Computed values

gas-phase dissociative ionization e⁻ + Nb(NtBu)Cl2 → NbCl2 + NtBu⁺ (rearranged) + 2 e⁻ | PBE0-D3(BJ)//ωB97X-D3(BJ) (remark: not checked against measurements) | thermochemical threshold at 0 K 11.14 eV